Zr4In2N in I41/amd, No. 141 by r2SCAN → magnetic moment per atom 0.0 μ_B/atom
WAl12 in Im-3, No. 204 by PBEsol → magnetic moment per atom 0.0 μ_B/atom
Ni3Ga4Sb in R3m, No. 160 by r2SCAN → magnetic moment per atom 0.0 μ_B/atom
HfV15O40 in I4 by r²SCAN+U (remark: the magnetic order is undecided) → magnetic moment per atom 0.0 μ_B/atom
ZrTiAl6 in P4/mmm, No. 123 by r2SCAN → magnetic moment per atom 0.0 μ_B/atom
Mg6Ti9N16 in C2/m, No. 12 by r2SCAN → magnetic moment per atom 0.0 μ_B/atom
LuAg4Sc3S8 in Pm by r2SCAN → magnetic moment per atom 0.0 μ_B/atom
pyrochlore WO3 by r2SCAN → magnetic moment per atom 0.0 μ_B/atom
BaRuRhGe2 in I-4m2, No. 119 by revTPSS → magnetic moment per atom 0.0 μ_B/atom
Li4MgZr3N6 in P3m1 by r2SCAN → magnetic moment per atom 0.0 μ_B/atom
BaCaLaAlSe5 in Fmmm, No. 69 by r²SCANh → magnetic moment per atom 0.0 μ_B/atom
Li3Ba3LaSm2O9 in C2221, No. 20 by r²SCAN+rVV10 (remark: 4f moments left out) → magnetic moment per atom 0.0 μ_B/atom